compound	case	method	remark	result
formation of adsorbed cyclic cyclo[CH(O)CHCHCHCHCH] and Mo from adsorbed Mo(C$_{6}$H$_{6}$) and O on Mo(110)	-	harmonic transition-state theory on optB88-vdW//rev-vdW-DF2	the same calculation in rev-vdW-DF2 missed its lab check on barriers; an adsorbate's ring lies on the surface, and has nearly left its metal; only an estimate, as no saddle converged	log10 of the forward reaction rate per site in s⁻¹ at unit coverages and 200 °C -8.3; log10 of the forward reaction rate per site in s⁻¹ at unit coverages and 300 °C -4.7; log10 of the forward reaction rate per site in s⁻¹ at unit coverages and 400 °C -2.1
surface step HI* + O* → OH* + I* over Co/Si-terminated CoSi$_{2}$(110)	-	harmonic transition-state theory on RPBE//rev-vdW-DF2	a lower minimum lies just before the saddle	log10 of the forward reaction rate per site in s⁻¹ at unit coverages and 200 °C 12.1; log10 of the forward reaction rate per site in s⁻¹ at unit coverages and 300 °C 12.0; log10 of the forward reaction rate per site in s⁻¹ at unit coverages and 400 °C 11.9
the reaction Cu(CF3C(O)CC(CF3)O)(cod)* → Cu(cod)* + CF3C(O)CC(CF3)O* on Al-terminated θ-CuAl2(001)	cod: 1,5-cyclooctadiene	harmonic transition-state theory on rev-vdW-DF2	this method missed its lab check on barriers	lg(k$_{fwd}$/s⁻¹) at 200 °C 11.0; lg(k$_{fwd}$/s⁻¹) at 300 °C 11.3; lg(k$_{fwd}$/s⁻¹) at 400 °C 11.5; base-10 logarithm of the per-site reverse rate constant in s⁻¹ at 300 °C and unit coverages 4.9
CH$_{2}$C* → CH$_{2}$* + C* on Al-terminated NiAl(100)	-	harmonic transition-state theory on rev-vdW-DF2	this method missed its lab check on barriers	lg(k$_{fwd}$/s⁻¹) at 200 °C -1.4; lg(k$_{fwd}$/s⁻¹) at 300 °C 1.1; lg(k$_{fwd}$/s⁻¹) at 400 °C 2.9; base-10 logarithm of the per-site reverse rate constant in s⁻¹ at 300 °C and unit coverages -6.4
dissociation of adsorbed CH$_{3}$CH$_{2}$CH$_{2}$CH into adsorbed CH$_{3}$CH$_{2}$CH$_{2}$C and H on Rh(100)	-	harmonic transition-state theory on r²SCAN+rVV10//rev-vdW-DF2	the same calculation in rev-vdW-DF2 missed its lab check on barriers	lg(k$_{fwd}$/s⁻¹) at 200 °C 13.0; lg(k$_{fwd}$/s⁻¹) at 300 °C 13.1; lg(k$_{fwd}$/s⁻¹) at 400 °C 13.1; base-10 logarithm of the per-site reverse rate constant in s⁻¹ at 300 °C and unit coverages 4.7
reaction ZrI4* + Al* → ZrI3* + AlI* on Al-terminated D023-ZrAl3(110)	-	harmonic transition-state theory on optB88-vdW//rev-vdW-DF2	the same calculation in rev-vdW-DF2 missed its lab check on barriers; the saddle is only one stage's, and another may be higher; DFT didn't follow the whole path	log10 of the forward reaction rate per site in s⁻¹ at unit coverages and 200 °C 6.1; log10 of the forward reaction rate per site in s⁻¹ at unit coverages and 300 °C 7.3; log10 of the forward reaction rate per site in s⁻¹ at unit coverages and 400 °C 8.1; base-10 logarithm of the per-site reverse rate constant in s⁻¹ at 300 °C and unit coverages 11.0
the reaction SiFCH3* → SiCH3* + F* on Si/Ti-terminated Ti5Si3(0001)	-	harmonic transition-state theory on optB88-vdW//rev-vdW-DF2	the same calculation in rev-vdW-DF2 missed its lab check on barriers; the program warned about an electronic state; the barrier may be too low, as DFT didn't follow the whole path	lg(k$_{fwd}$/s⁻¹) at 200 °C 11.5; lg(k$_{fwd}$/s⁻¹) at 300 °C 11.7; lg(k$_{fwd}$/s⁻¹) at 400 °C 11.9; base-10 logarithm of the per-site reverse rate constant in s⁻¹ at 300 °C and unit coverages 4.0
the reaction AlH3(N(CH3)3)* → AlH3* + N(CH3)3* on Al/Ir-terminated IrAl(110) precovered with 9.8 F per nm²	1.02 nm² cell	harmonic transition-state theory on rev-vdW-DF2	this method missed its lab check on clean surfaces' barriers; the surface itself rearranges; a bond is so stretched that an adsorbate may be little more than its pieces; the layer rearranges into a lower form than its reference; it may split as it lands; the layer has a lower arrangement that the search missed; counts from the reactant's rearranged layer; the search may have missed a lower arrangement of the layer; may include a further rebuilding of the surface; no saddle was found on the path; may be too fast, as any rise to the separated fragments isn't counted	lg(k$_{fwd}$/s⁻¹) at 200 °C 6.1; lg(k$_{fwd}$/s⁻¹) at 300 °C 7.8; lg(k$_{fwd}$/s⁻¹) at 400 °C 9.0
reaction Ir(EtCp)(CO)2* → Ir(cyclo[C(CHCH3)CHCHCHCH])(CO)2* + H* on Ir(111) precovered with 7.4 O per nm²	1.61 nm² of surface per periodic cell	harmonic transition-state theory on RPBE//rev-vdW-DF2	may be too fast, as any rise to the separated fragments isn't counted; the reactant is unbound in this method, so this means little	lg(k$_{fwd}$/s⁻¹) at 200 °C 0.3; lg(k$_{fwd}$/s⁻¹) at 300 °C 2.5; lg(k$_{fwd}$/s⁻¹) at 400 °C 4.1
the reaction HCOOH* → HCO* + OH* on Ru(10-15) precovered with 1.2 dmbd per nm²	1.69 nm² cell, dmbd: 2,3-dimethylbutadiene	harmonic transition-state theory on rev-vdW-DF2	this method missed its lab check on clean surfaces' barriers; an adsorbed state may be short-lived	lg(k$_{fwd}$/s⁻¹) at 200 °C 9.3; lg(k$_{fwd}$/s⁻¹) at 300 °C 10.0; lg(k$_{fwd}$/s⁻¹) at 400 °C 10.5
the reaction SiHCl3* → SiCl3* + H* on Si-terminated NbSi2(10-12) precovered with 5.2 I per nm²	1.53 nm² cell	harmonic transition-state theory on optB88-vdW//rev-vdW-DF2	the same calculation in rev-vdW-DF2 missed its lab check on clean surfaces' barriers; the surface itself rearranges; may be too fast, as any rise to the separated fragments isn't counted	lg(k$_{fwd}$/s⁻¹) at 200 °C 2.5; lg(k$_{fwd}$/s⁻¹) at 300 °C 4.1; lg(k$_{fwd}$/s⁻¹) at 400 °C 5.3
the reaction WBr5* → WBr4* + Br* on Si-terminated tetragonal WSi2(112) precovered with 6.4 Cl per nm²	1.24 nm² cell	harmonic transition-state theory on r²SCAN+rVV10//rev-vdW-DF2	the same calculation in rev-vdW-DF2 missed its lab check on clean surfaces' barriers; the surface itself rearranges; the layer rearranges into a higher form than its reference, and a lower one may exist; the layer has a lower arrangement that the search missed; may include a further rebuilding of the surface; may be too fast, as any rise to the separated fragments isn't counted	lg(k$_{fwd}$/s⁻¹) at 200 °C 10.6; lg(k$_{fwd}$/s⁻¹) at 300 °C 10.9; lg(k$_{fwd}$/s⁻¹) at 400 °C 11.1
the reaction TiCl4* → TiCl3* + Cl* on Al-terminated Al3Ti(110) precovered with 3.6 CH3CH(CH2)CH3 per nm²	1.4 nm² cell	harmonic transition-state theory on optB88-vdW//rev-vdW-DF2	the same calculation in rev-vdW-DF2 missed its lab check on clean surfaces' barriers; the layer rearranges into a higher form than its reference, and a lower one may exist; getting through the layer probably has a higher barrier; may be too fast, as any rise to the separated fragments isn't counted	lg(k$_{fwd}$/s⁻¹) at 200 °C -1.3; lg(k$_{fwd}$/s⁻¹) at 300 °C 0.7; lg(k$_{fwd}$/s⁻¹) at 400 °C 2.1; log10 of the reactive sticking probability at 300 °C, assuming no blocking by the layer -8.1
SiCl$_{2}$N(CH$_{3}$)$_{2}$* → SiClN(CH$_{3}$)$_{2}$* + Cl* on the Sc/Si-terminated ScSi(010) surface (lattice constants c < a < b)	-	harmonic transition-state theory on optB88-vdW//rev-vdW-DF2	the same calculation in rev-vdW-DF2 missed its lab check on barriers; the saddle has no imaginary mode on a rigid slab	lg(k$_{fwd}$/s⁻¹) at 200 °C 12.4; lg(k$_{fwd}$/s⁻¹) at 300 °C 12.4; lg(k$_{fwd}$/s⁻¹) at 400 °C 12.4; base-10 logarithm of the per-site reverse rate constant in s⁻¹ at 300 °C and unit coverages 7.6
reaction CH* → C* + H* on Al/Cu-terminated η2-CuAl(001) (axes b < c < a)	-	harmonic transition-state theory on RPBE//rev-vdW-DF2	-	lg(k$_{fwd}$/s⁻¹) at 200 °C -6.2; lg(k$_{fwd}$/s⁻¹) at 300 °C -2.7; lg(k$_{fwd}$/s⁻¹) at 400 °C -0.3; base-10 logarithm of the per-site reverse rate constant in s⁻¹ at 300 °C and unit coverages 3.5
reaction Ti(N(CH3)2)2Cl2* → Ti(CH3NCH2)(N(CH3)2)Cl2* + H* on Si-terminated C54-TiSi2(111) precovered with 17.6 Ti per nm²	1.36 nm² of surface per periodic cell	harmonic transition-state theory on rev-vdW-DF2	this method missed its lab check on clean surfaces' barriers; the program warned about an electronic state; an adsorbed state may be short-lived; it may split as it lands; may be too fast, as any rise to the separated fragments isn't counted	lg(k$_{fwd}$/s⁻¹) at 200 °C 9.9; lg(k$_{fwd}$/s⁻¹) at 300 °C 10.4; lg(k$_{fwd}$/s⁻¹) at 400 °C 10.9
reaction CH$_{3}$N(CH)CH$_{2}$CH(CH$_{3}$)O* + O* → CH$_{3}$N(C)CH$_{2}$CH(CH$_{3}$)O* + OH* on the Ni(111) surface	-	harmonic transition-state theory on optB88-vdW//rev-vdW-DF2	the same calculation in rev-vdW-DF2 missed its lab check on barriers; only an estimate, as no saddle converged	log10 of the forward reaction rate per site in s⁻¹ at unit coverages and 200 °C 7.4; log10 of the forward reaction rate per site in s⁻¹ at unit coverages and 300 °C 8.5; log10 of the forward reaction rate per site in s⁻¹ at unit coverages and 400 °C 9.3; base-10 logarithm of the per-site reverse rate constant in s⁻¹ at 300 °C and unit coverages 3.4
splitting of surface-bound MoO$_{2}$Cl$_{2}$ into adsorbed MoOCl$_{2}$ and one oxygen adatom on the silicon-terminated (110) face of Mo$_{3}$Si precovered with 14.8 hydrogen atoms per square nanometer	1.35 nm² of surface per periodic cell	harmonic transition-state theory on r²SCAN+rVV10//rev-vdW-DF2	the same calculation in rev-vdW-DF2 missed its lab check on clean surfaces' barriers; the layer rearranges into a higher form than its reference, and a lower one may exist; an adsorbed state may be short-lived; a lower path, on which other bonds change too, may exist; may be too fast, as any rise to the separated fragments isn't counted	lg(k$_{fwd}$/s⁻¹) at 200 °C 2.8; lg(k$_{fwd}$/s⁻¹) at 300 °C 4.7; lg(k$_{fwd}$/s⁻¹) at 400 °C 5.9
reaction Ru(C6H6)* → Ru(cyclo[CCHCHCHCHCH])* + H* on Al/Ru-terminated RuAl(110)	-	harmonic transition-state theory on r²SCAN+rVV10//rev-vdW-DF2	the same calculation in rev-vdW-DF2 missed its lab check on barriers; the slab's lower magnetic state isn't used	lg(k$_{fwd}$/s⁻¹) at 200 °C 5.6; lg(k$_{fwd}$/s⁻¹) at 300 °C 6.8; lg(k$_{fwd}$/s⁻¹) at 400 °C 7.7
reaction Ni(tmeda)Cl2* → NiCl2* + tmeda* on Ni/Si-terminated NiSi(111) precovered with 5.2 CH3 per nm²	1.54 nm² cell, tmeda: tetramethylethylenediamine	harmonic transition-state theory on rev-vdW-DF2	this method missed its lab check on clean surfaces' barriers; DFT didn't follow the whole path; may be too fast, as any rise to the separated fragments isn't counted	lg(k$_{fwd}$/s⁻¹) at 200 °C 3.4; lg(k$_{fwd}$/s⁻¹) at 300 °C 5.0; lg(k$_{fwd}$/s⁻¹) at 400 °C 6.2; log10 of the reactive sticking probability at 300 °C, assuming no blocking by the layer -7.4
SiCl$_{4}$* → SiCl$_{3}$* + Cl* on tetragonal MoSi$_{2}$(112), Si-terminated, 8.1 CO nm⁻² precoverage	1.24 nm² of surface per periodic cell	harmonic transition-state theory on RPBE//rev-vdW-DF2	the surface itself rearranges; the layer rearranges into a lower form than its reference; an adsorbed state may be short-lived; the layer has a lower arrangement that the search missed; counts from the reactant's rearranged layer; the top may be too high, as its layer is in a higher form than the reactant's; may include a further rebuilding of the surface; may be too fast, as any rise to the separated fragments isn't counted; the reactant is unbound in this method, so this means little	lg(k$_{fwd}$/s⁻¹) at 200 °C -3.8; lg(k$_{fwd}$/s⁻¹) at 300 °C -1.0; lg(k$_{fwd}$/s⁻¹) at 400 °C 0.9
the reaction MoCl5* + SiI3* → MoCl4* + SiClI3* on Si-terminated Mo5Si3(110)	-	harmonic transition-state theory on RPBE//rev-vdW-DF2	the saddle has no imaginary mode on a rigid slab; further bonds break past the saddle	log10 of the forward reaction rate per site in s⁻¹ at unit coverages and 200 °C 4.6; log10 of the forward reaction rate per site in s⁻¹ at unit coverages and 300 °C 5.9; log10 of the forward reaction rate per site in s⁻¹ at unit coverages and 400 °C 6.8
surface reaction CCHCH$_{2}$CHCCHCHCO_ads → CHCHCCHCH$_{2}$CHC_ads + CO_ads over Pt(111)	-	harmonic transition-state theory on rev-vdW-DF2	this method missed its lab check on barriers	lg(k$_{fwd}$/s⁻¹) at 200 °C 5.9; lg(k$_{fwd}$/s⁻¹) at 300 °C 7.4; lg(k$_{fwd}$/s⁻¹) at 400 °C 8.4; base-10 logarithm of the per-site reverse rate constant in s⁻¹ at 300 °C and unit coverages 1.1
splitting of surface-bound SiH$_{3}$N(CH$_{3}$)$_{2}$ into surface-bound SiH$_{2}$N(CH$_{3}$)$_{2}$ and H on the Co/Si-terminated (100) face of CoSi already carrying 3.4 CO adsorbates per square nanometer	1.17 nm² of surface per periodic cell	harmonic transition-state theory on rev-vdW-DF2	this method missed its lab check on clean surfaces' barriers; an adsorbed state may be short-lived; it may split as it lands; may be too fast, as any rise to the separated fragments isn't counted	lg(k$_{fwd}$/s⁻¹) at 200 °C 12.4; lg(k$_{fwd}$/s⁻¹) at 300 °C 12.6; lg(k$_{fwd}$/s⁻¹) at 400 °C 12.8
the reaction CHCCHCC* → CCCHCC* + H* on Al/Co-terminated CoAl(110) precovered with 3.3 I per nm²	0.91 nm² cell	harmonic transition-state theory on r²SCAN+rVV10//rev-vdW-DF2	the same calculation in rev-vdW-DF2 missed its lab check on clean surfaces' barriers; the barrier may be too high, as the path starts above the reactants' lowest state; the slab's lower magnetic state isn't used	lg(k$_{fwd}$/s⁻¹) at 200 °C 0.6; lg(k$_{fwd}$/s⁻¹) at 300 °C 2.9; lg(k$_{fwd}$/s⁻¹) at 400 °C 4.5; base-10 logarithm of the per-site reverse rate constant in s⁻¹ at 300 °C and unit coverages 2.9
splitting of surface-bound SiH$_{4}$ into adsorbed SiH$_{3}$ and one hydrogen adatom on the silicon-terminated (111) face of NiSi$_{2}$ precovered with 9.5 chlorine atoms per square nanometer	1.15 nm² of surface per periodic cell	harmonic transition-state theory on r²SCAN+rVV10//rev-vdW-DF2	the same calculation in rev-vdW-DF2 missed its lab check on clean surfaces' barriers; the surface itself rearranges; the layer rearranges into a higher form than its reference, and a lower one may exist	lg(k$_{fwd}$/s⁻¹) at 200 °C -6.0; lg(k$_{fwd}$/s⁻¹) at 300 °C -3.2; lg(k$_{fwd}$/s⁻¹) at 400 °C -1.2; base-10 logarithm of the per-site reverse rate constant in s⁻¹ at 300 °C and unit coverages 4.0; log10 of the reactive sticking probability at 300 °C, assuming no blocking by the layer -15.0